Simulation summary

tetragonal Ba4Bi2S (space group I4/mmm), at a pressure of 3 GPa by PBEsol → theoretical E_g^dir 0.330 eV
monoclinic ZrPt2S6 (space group C2/m), -0.5% [010] uniaxial strain by HSE06+D3 → theoretical E_g^dir 1.967 eV, energy relative to the unstrained structure 0.288 meV/atom, stress along the uniaxial loading direction (positive for tension) -0.855 GPa
Rb4CsI5 (space group Immm) by TPSSh → theoretical E_g^dir 5.027 eV
Be3HgZn3Te7 (space group R3m) by r2SCAN → theoretical E_g^dir 1.361 eV
trigonal KAcFeH6 (space group P3m1) by DD-r2SCANH → theoretical E_g^dir 3.728 eV
cubic dimagnesium iron hexahydride (Mg2FeH6) (space group Fm-3m), +2.25% shear, axes [110] and [001] by GW (G0W0 from PBE) → theoretical E_g^dir 2.956 eV
zinc-blende MgSe (space group F-43m), +3% biaxial strain in the (001) plane by LDA → theoretical E_g^dir 2.348 eV [lab value: unstrained MgSe (zinc blende, F-43m): band gap = 4.05 eV (300 K)]
rhombohedral SrLaBiZrO6 (space group R3) by r2SCANh → theoretical E_g^dir 4.724 eV, median optical excitation energy 8.566 eV